Calculated properties

Task: estimate the DFT-r2SCAN result for Ba2Pt4GeAs3 (space group P-4m2).
Answer: worst-axis resistivity scaling figure of merit ρ_0 × λ 43.5 ×10⁻¹⁶ Ω m²

Task: estimate the DFT-r2SCAN result for intermetallic ZrVCr (space group Imma).
Answer: worst-axis resistivity scaling figure of merit ρ_0 × λ 14.1 ×10⁻¹⁶ Ω m²

Task: estimate the DFT-r2SCAN result for intermetallic Y2Mg3Al2 (space group Cmmm).
Answer: worst-axis resistivity scaling figure of merit ρ_0 × λ 41.1 ×10⁻¹⁶ Ω m²

Q: What does DFT-r2SCAN give for intermetallic ThNi2Al3 (space group P6/mmm)?
A: The worst-axis resistivity scaling figure of merit ρ_0 × λ is 17.9 ×10⁻¹⁶ Ω m².

Q: What does r²SCAN+rVV10 give for intermetallic Ba2Sr3Bi3 (space group P6_3/mcm)?
A: The worst-axis resistivity scaling figure of merit ρ_0 × λ is 493 ×10⁻¹⁶ Ω m² and the spin polarisation of the current is -12 %.

Task: estimate the DFT-r2SCAN result for intermetallic Ba6IrPt2Au (space group R3).
Answer: worst-axis resistivity scaling figure of merit ρ_0 × λ 50.4 ×10⁻¹⁶ Ω m² and spin polarisation of the current -19 %

Q: What does DFT-r2SCAN give for intermetallic CoPdAu (space group P4/nmm)?
A: The worst-axis resistivity scaling figure of merit ρ_0 × λ is 13.2 ×10⁻¹⁶ Ω m² and the spin polarisation of the current is 57 %.

Q: What does DFT-r2SCAN give for intermetallic La7NiRh4 (space group Cm)?
A: The worst-axis resistivity scaling figure of merit ρ_0 × λ is 30.1 ×10⁻¹⁶ Ω m².

Q: What does DFT-r2SCAN give for intermetallic Ti2Rh3Zn2 (space group C2/m)?
A: The worst-axis resistivity scaling figure of merit ρ_0 × λ is 22.9 ×10⁻¹⁶ Ω m².

Q: What does DFT-r2SCAN give for Pd8SiP2 (space group C2/m)?
A: The worst-axis resistivity scaling figure of merit ρ_0 × λ is 21.3 ×10⁻¹⁶ Ω m².

Task: estimate the DFT-r2SCAN result for intermetallic ScMg8Pt6 (space group R-3).
Answer: worst-axis resistivity scaling figure of merit ρ_0 × λ 18.7 ×10⁻¹⁶ Ω m²

Q: What does DFT-r2SCAN give for NiPd3Sb8 (nickel palladium antimonide) (space group R-3)?
A: The worst-axis resistivity scaling figure of merit ρ_0 × λ is 32.6 ×10⁻¹⁶ Ω m².